We ran DFT-PBE on silver aluminum telluride (Pmc21, #26) and found that its ΔH_f is -0.34 eV atom⁻¹.

When Pt3Al5Si (P4/nmm) is calculated with DFT (r2SCAN), the ΔH_f is -0.89 eV atom⁻¹.

When K2TiH6 (P-62m) is calculated with DFT (r2SCAN), the ΔH_f is -0.31 eV atom⁻¹.

When V2Re2OsSi (Cmmm, #65) is calculated with DFT (r2SCAN), the ΔH_f is -0.43 eV atom⁻¹.

When Na3Sc(BO3)2 (P21/c, #14) is calculated with DFT (r2SCAN), the ΔH_f is -2.68 eV atom⁻¹.

We ran DFT (r2SCAN) on Tb2Pd3CuP4 (C222) and found that its ΔH_f is -0.96 eV atom⁻¹.

When ReGaSi (P4/nmm) is calculated with r²SCAN+rVV10, the ΔH_f is -0.34 eV atom⁻¹.

We ran DFT (r2SCAN) on MgS2 (Pnnm, #58) and found that its ΔH_f is -1.08 eV atom⁻¹.

When CsU2Se6 (Immm, #71) is calculated with r²SCAN+rVV10, the ΔH_f is -1.38 eV atom⁻¹.

When Cs2Pd3Si3 (P-62m) is calculated with DFT-PBEsol, the ΔH_f is -0.19 eV atom⁻¹.

We ran DFT (r2SCAN) on Li2HgI4 (Pm) and found that its ΔH_f is -0.92 eV atom⁻¹.

When AgCd2NbF6 (R-3, #148) is calculated with vdW-DF3-opt2, the ΔH_f is -2.24 eV atom⁻¹.

We ran r²SCAN+rVV10 on niobium dioxyfluoride (P-6m2, #187) and found that its ΔH_f is -3.05 eV atom⁻¹.

Experimentally, PtS2 (P-3m1) has a formation enthalpy of -108.8 kJ/mol, or -0.3759 eV/atom. We ran DFT (r2SCAN) on 1T-platinum disulfide and found that its ΔH_f is -0.45 eV atom⁻¹.

When Ba2ScHO3 (I4mm, #107) is calculated with DFT (r2SCAN), the ΔH_f is -2.80 eV atom⁻¹.

We ran DFT (r2SCAN) on sodium orthoborate (P21/c, #14) and found that its ΔH_f is -2.14 eV atom⁻¹.

When Ca2IrH6 (Fm-3m, #225) is calculated with hybrid DFT (HSE06), the ΔH_f is -0.65 eV atom⁻¹.

When Ba2HfGeO6 (Fm-3m, #225) is calculated with DFT (r2SCAN), the ΔH_f is -3.03 eV atom⁻¹.

We ran hybrid DFT (HSE06) on NaScTi2O6 (Pmc21, #26) and found that its ΔH_f is -3.14 eV atom⁻¹.

We ran DFT-PBEsol on Sc2HgC (R-3m, #166) and found that its ΔH_f is -0.56 eV atom⁻¹.

We ran HSE06+D3 on Sn2SeS (Pmc21, #26) and found that its ΔH_f is -0.52 eV atom⁻¹.

In the lab, PbTiO3 (macedonite, P4mm) shows a formation enthalpy of -1198.7 kJ/mol (298.15 K). We ran r²SCAN+rVV10 on lead titanate (R3m, #160) and found that its ΔH_f is -2.60 eV atom⁻¹.

We ran r²SCAN+rVV10 on Sr3Sc2O5I2 (Cmmm) and found that its ΔH_f is -3.17 eV atom⁻¹.

When Hf2Nb2C3 (R-3m, #166) is calculated with DFT (r2SCAN), the ΔH_f is -0.86 eV atom⁻¹.

We ran DFT (r2SCAN) on RbMg2GaF6 (R3m) and found that its ΔH_f is -3.21 eV atom⁻¹.

We ran r²SCAN+rVV10 on CsCaSb (P4/nmm, #129) and found that its ΔH_f is -1.03 eV atom⁻¹.

As measured, Cu2SnTe3 (phase not stated) has a formation enthalpy of -118.7 kJ/mol, or -0.205 eV/atom (298 K, EMF). We ran rev-vdW-DF2 on Cu2SnTe3 (Pm, #6) and found that its ΔH_f is -0.10 eV atom⁻¹.

When BaSrNH (R-3m, #166) is calculated with r²SCAN+rVV10, the ΔH_f is -0.76 eV atom⁻¹.

We ran DFT (r2SCAN) on ScAs2O4Cl (Amm2) and found that its ΔH_f is -1.93 eV atom⁻¹.

We ran DFT (r2SCAN) on CuAlSi2As4 (Pc) and found that its ΔH_f is -0.22 eV atom⁻¹.

When LiCdSb3O6 (R3, #146) is calculated with DFT (r2SCAN), the ΔH_f is -1.28 eV atom⁻¹.

When CaPdIn (P-62m, #189) is calculated with DFT (r2SCAN), the ΔH_f is -0.75 eV atom⁻¹.